AgBaTeF in P4/nmm, V_F center by r2SCAN+rVV10 with HSE06 band edges → emission width at 300 K (hole capture at charge 0) 0.34 eV
wurtzite GaN in P63mc, H_i–S_N complex by r2SCAN meta-GGA → binding energy (positive if they attract) (S_N(+1) + H_i(+1) → S_N–H_i(+2)) -0.47 eV, binding energy (positive if they attract) (S_N(+1) + H_i(-1) → S_N–H_i(0)) 0.79 eV